DFT results

## Ni<sub>5</sub>Al<sub>3</sub> (space group No. 65), complex of one Ni atom on an Al site and one Al vacancy, with the a axis shorter than b
RPBE + transition-state theory with r2SCAN vibrations results
remark: the same calculation in r2SCAN missed its lab check on diffusion in compounds; a lower form of the defect may exist
log10 of the defect's own diffusion coefficient in cm²/s at 300 °C (along c): -13.8

## gaseous PtF6, name: platinum hexafluoride
ωB97M-V without VV10//ωB97X-D3(BJ) results
dipole moment: 0.00 D

## 2×1-reconstructed Si(001) with all other surface sites terminated by Cl, reaction AsH2C(CH3)3(g) → AsHC(CH3)3* + H* (dissociative adsorption) at the two atoms of one dimer (bare Si and bare Si), 2.36 nm² cell
r2SCAN+rVV10 results
zero-point correction to the activation barrier (from the adsorbed state): -0.08 eV
zero-point correction to the transition-state energy (relative to the separated reactants): -0.04 eV
zero-point correction to the adsorption energy before reaction: 0.03 eV
zero-point correction to the reaction energy (from the separated reactants to the product): 0.02 eV

## SiHMe3 adsorbed on bare NiSi(010), in the setting Pnma, whose b is the shortest axis, coverage 0.89 per nm², intact
rev-vdW-DF2 results
remark: not checked against measurements; the thin slab distorts; the surface is metastable, as it has a lower form
adsorption energy (negative if bound): -0.70 eV

## a shorted capacitor of wurtzite Al0.75Sc0.25N (0001) between Si-ended NiSi2(111) electrodes, 8 cation planes thick, ordered alloy with zigzag chains of the rarer cation, fluorite-type NiSi2 strained to fit the film, abrupt single-domain model, planes counted from the interface that the polarization points away from
r2SCAN+rVV10 results
remark: not checked against measurements
density of states at the Fermi level in cation plane 1: 0.0040 per eV per cation
density of states at the Fermi level in cation plane 2: 0.0011 per eV per cation
density of states at the Fermi level in cation plane 3: 0.00011 per eV per cation
density of states at the Fermi level in cation plane 4: 2.5e-05 per eV per cation
density of states at the Fermi level in cation plane 5: 5.2e-05 per eV per cation
density of states at the Fermi level in cation plane 6: 0.00030 per eV per cation

## [Fe(NH<sub>2</sub>OH)(H<sub>2</sub>O)<sub>5</sub>]^2+ + NH<sub>2</sub>OH <=> [Fe(NH<sub>2</sub>OH)<sub>2</sub>(H<sub>2</sub>O)<sub>4</sub>]^2+ + H<sub>2</sub>O (aqueous), ligand, in any protonation state: hydroxylamine
PBE0-D3(BJ)/SMD//B3LYP-D4 with no outer waters results
remark: the same calculation in ωB97M-V/SMD missed its lab check; the method's mean absolute error on like measurements is 8.8 log units
log10 of the binding constant at 25 °C: 1.2

## adsorbate-free Ru(0001), surface Ru atom (bonded to 9 Ru, and to N of the adsorbate; 0.2 Å above the adsorbate-free surface's top heavy atom) beside the adsorbed product of the step SiH3(NiPr2) → SiH3* + NiPr2*, coverage 0.99 per nm²
r2SCAN on r2SCAN+rVV10 geometries results
remark: the product may have lower forms
Bader charge of Ru (ground state): 0.25 e
Bader charge of Ru (with the core hole, counting its charge): -0.06 e

## amorphous Ga-Zn-O with Ga:Zn = 2:1, O atom (bonded to 2 Ga and 2 Zn at 1.87 to 2.15 Å), defect-free, quenched sample 1
r2SCAN with semicore states results
remark: such values missed their lab check; a learned potential made the glass
quadrupole coupling C_Q of ¹⁷O: 2.08 MHz

## gas-phase ligand exchange Al(CH3CH(CH3)O)(CH3)2 + Zn(C2H5)2 → Al(CH3CH(CH3)O)(C2H5)(CH3) + Zn(C2H5)(CH3)
PBE0-D3(BJ)//ωB97X-D3(BJ) results
remark: not checked against measurements
reaction enthalpy at 298 K: -2.0 kJ/mol

## gaseous MoCl5(NHMe2)⁻, anion of: pentachloro(dimethylamine)molybdenum
ωB97M-V//ωB97X-D3(BJ) results
ground-state spin multiplicity: 3

## SiCl<sub>4</sub> on tetragonal WSi<sub>2</sub>(112) with Si termination
optB88-vdW//rev-vdW-DF2 results
remark: the same calculation in rev-vdW-DF2 missed its lab check on binding energies
harmonic free energy of adsorption at 10 Pa (200 °C): 0.66 eV
harmonic free energy of adsorption at 10 Pa (300 °C): 0.89 eV
harmonic free energy of adsorption at 10 Pa (400 °C): 1.11 eV

## an extra Co atom in borosilicate glass with four B to 15 Si, charge +1, mean over cells
r²SCAN results
remark: the glass is a bond-switching model
Bader charge of Co (at the start of migration): 0.80 e
net spin moment (at the start of migration): 2 μB
distance from Co to its nearest atom (at the start of migration): 1.98 Å
strain energy of the glass (at the start of migration): 0.56 eV

## low quartz (SiO<sub>2</sub>), C-for-O substitution paired with interstitial Cu, charge +1, spin 1, about C1 symmetry, nucleus: Si with 3 O at 1.61 to 1.62 Å and 1 C at 1.79 Å, 1.79 Å from the atom with the most spin
HSE results
remark: the ground state is unsure; the isotropic part lacks core polarization
isotropic ²⁹Si hyperfine coupling a: 21.6 MHz
axial ²⁹Si hyperfine coupling b (A∥ = a + 2b): -1.16 MHz

## Al (space group Fm-3m), cleavage through a sheet of Te on Al sites in the (111) plane, 3.63 Te per nm² or 1 per 4 primitive cells of the plane, neutral cell, cut between atomic planes 2.30 Å apart
r²SCAN results
remark: this method missed its lab check; the guests' form in the crystal is probably only metastable
change in the relaxed work of separation per Te atom (its segregation energy from the crystal to the new surface, negative if it embrittles): -2.62 eV
relative change in the relaxed work of separation (from the pure crystal's): -80.5 %

## alpha-Al<sub>2</sub>O<sub>3</sub>, interstitial H paired with interstitial O, charge +1, C1 symmetry, atom: the defect's H, with 1 O as neighbours
r²SCAN results
single-atom (Einstein) wavenumber (stiffest axis, with all other atoms held): 2116 cm-1
single-atom (Einstein) wavenumber (middle axis, with all other atoms held): 1559 cm-1
single-atom (Einstein) wavenumber (softest axis, with all other atoms held): 1175 cm-1

## beta-Si3N4 (space group P63/m), interstitial As, in the growth that favours it most, with chemical potentials relative to the elements of 0 eV for As
r2SCAN with HSE06 band edges results
remark: a lower state may be missing; not checked against measurements
formation energy with Fermi level in mid gap: 6.31 eV

## a Si vacancy near the interface of pseudomorphic Si0.5Ge0.5 on Si(001), 0.7 Å into the Si from interface 1, at a site bonded to 1 Ge + 3 Si, Fermi level at the VBM of Si0.5Ge0.5, against Si
HISS results
remark: one site in one model; the defect moves or rebonds away from this site; not checked against measurements
formation energy (charge -1): 4.35 eV
formation energy (charge -2): 5.13 eV

## the aqueous cleavage of the Ga-O bond of Ga(OH)2(H2O)-OGa(OH)2(H2O) (a cluster model of Ga2O3) by Cl⁻, 3 further explicit waters, etchant at 1 mol/L, a path on which the metal first binds the new group
ωB97M-V/SMD//B3LYP-D4 results
remark: this method missed its lab check; the change with temperature is unreliable; the metal has fewer neighbors than in many solids, so may react far more easily than its film; the metal may hold too few waters; ωB97M-V's barriers on metals are below measured ones; forms with a further bridge, which can be much lower, were left out
Gibbs energy barrier at 80 °C (largest rise from the reactants or any minimum reached first): 26.4 kJ/mol
log10 of the Eyring rate per bond in s⁻¹ (80 °C, 1 mol/L of etchant): 9.0

## H-covered Si(001)-2×1, reaction GaCl3(g) + H* → GaCl2* + HCl(g) (exchange with a surface group; the two bonds swap partners) at a surface Ge atom next to Si, 2.36 nm² cell
ωB97M-V//r2SCAN+rVV10 results
remark: not checked against measurements
adsorption energy before reaction (negative if bound): -0.70 eV
reaction energy (from the separated reactants to the separated products): 0.01 eV
reaction energy (from the separated reactants to the adsorbed products, before desorption): -0.35 eV
desorption energy of the gaseous product: 0.36 eV

## gaseous BCl2(OH), name: dichloro(hydroxy)borane
ωB97M-V//ωB97X-D3(BJ) results
remark: the ion is at best metastable
B 2p share of the extra electron's orbital in the relaxed anion: 34 %
B 2s share of the extra electron's orbital in the relaxed anion: 22 %
Cl 3p share of the extra electron's orbital in the relaxed anion: 17 %
O 2p share of the extra electron's orbital in the relaxed anion: 9 %
share of the extra electron's orbital in the relaxed anion that lies outside the free atoms' occupied shells: 17 %
root-mean-square radius of the extra electron's orbital in the relaxed anion: 2.0 Å

## amorphous Ga-Zn-O with Ga:Zn = 1:2, Ga atom (bonded to 5 O at 1.81 to 2.15 Å), defect-free, quenched sample 2
LAK on r2SCAN geometries results
remark: such values missed their lab check; a learned potential made the glass; the sign means little, as η is near 1
quadrupole coupling C_Q of ⁷¹Ga: 28.0 MHz

## trisilylamine adsorbed on fluorinated β-Ga2O3(010), with 2.9 terminal F and 8.7 bridging F per nm², coverage 0.73 per nm², reacted: split into Si3NH8F (with F from the surface, on Ga) and H (on Ga), 1 Si-H bond opened
RPBE-D3//r2SCAN+rVV10 results
remark: not checked against measurements; the surface is metastable, as it has a lower form; other products may be lower
reactive adsorption energy from the gas (negative if exothermic): -1.41 eV

## NbCl5 adsorbed on bare Ir(111), coverage 0.98 per nm², intact
rev-vdW-DF2 results
remark: the same calculation in r2SCAN+rVV10 missed its lab check
adsorption energy (negative if bound): -2.73 eV

## clean cobalt (0001) surface, MoCl5 adsorbed, 0.84 nm² cell
RPBE//r2SCAN+rVV10 results
remark: not checked against measurements; the adsorbed molecule has a nearly broken bond
molecular adsorption energy (negative if bound): -1.77 eV

## non-crystalline In–Ga–Zn oxide with [In]:[Ga]:[Zn] = 1:3:2, O atom (bonded to 1 In and 2 Ga at 1.84 to 2.21 Å), defect-free, quenched sample 4
r2SCAN with semicore states results
remark: such values missed their lab check; a learned potential made the glass
quadrupole coupling C_Q of ¹⁷O: 5.38 MHz

## an extra Al atom in hydrogenated amorphous silicon carbonitride (SiCN:H) with 21% H, charge 0, mean over cells' lowest sites
DD-PBE0 on r2SCAN geometries results
remark: not checked against measurements; the glass is a bond-switching model; the guest binds to a flaw of the glass in some cells; an electronic state is unsure
solution energy (against a free Al atom): -5.50 eV

## substitutional F on the O site in amorphous In-Ga-O (In:Ga = 2:1), at an O site originally bonded to Ga at 1.81 Å, In at 2.14 Å, In at 2.28 Å, Fermi level at the conduction band minimum, against ½F2 and ½O2
HISS results
remark: a learned potential made the glass; not checked against measurements; one site in one model
formation energy (charge +1): -1.22 eV
formation energy (charge -1): 1.01 eV

## dissociation of adsorbed CHNH into adsorbed CH and NH on Si-terminated C49 TiSi<sub>2</sub>(021) (lattice parameters a < c < b)
r2SCAN+rVV10//rev-vdW-DF2 results
remark: not checked against measurements
reaction energy (each species adsorbed separately): -1.36 eV

## amorphous In-Zn-O with In:Zn = 1:3, In atom (bonded to 5 O; to 6 O without the defect; 3.98 Å from the defect) at interstitial H (charge +1; as a hydroxyl; nearest metals Zn at 2.4 Å, Zn at 2.5 Å, Zn at 2.5 Å, Zn at 2.5 Å and In at 2.6 Å)
r²SCAN results
remark: such values missed their lab check, which had only other elements; a learned potential made the glass
quadrupole coupling C_Q of ¹¹⁵In: 273 MHz
field-gradient asymmetry η: 0.41

## non-crystalline In–Ga–Zn oxide with [In]:[Ga]:[Zn] = 1:2:1, O atom (bonded to 1 In, 1 Ga and 1 Zn; to 1 In, 2 Ga and 1 Zn without the defect; 2.09 Å from the defect) at interstitial H (charge +1; as a hydroxyl; nearest metals Zn at 2.4 Å, In at 2.6 Å, In at 2.6 Å, Ga at 2.9 Å and Ga at 3.0 Å)
r²SCAN results
remark: such values missed their lab check; a learned potential made the glass
quadrupole coupling C_Q of ¹⁷O: 4.46 MHz
field-gradient asymmetry η: 0.33

## adsorbate-free W(110), N atom (in C6H18HfN3; bonded to 2 C and Hf, and to W of the surface; one of 2 alike) of the adsorbed product of the step Hf(NMe2)4 → Hf(NMe2)3* + NMe2*, coverage 0.88 per nm²
PBEsol ΔSCF on r2SCAN+rVV10 geometries results
remark: its lab check passed, but had no case like this; the product may have lower forms
core-level N 1s binding energy (from the Fermi level, calibrated to one measured line): 398.84 eV

## gas-phase dissociative ionization e⁻ + SnCl4(NMe3) → SnCl3(NMe3) + Cl⁺ + 2 e⁻
B2GP-PLYP-D3(BJ)//ωB97X-D3(BJ) results
remark: not checked against measurements
thermochemical threshold energy at 0 K: 16.16 eV